Ag at the (112̄3)[11̄00] symmetric tilt boundary in hexagonal close-packed Ru, with 1.21 solute atoms per square nanometre by RPBE (remark: the same calculation in r2SCAN missed its lab check) => lowest segregation energy E_seg,min with respect to the most stable solute site in bulk Ru (negative if bound) -1.19 eV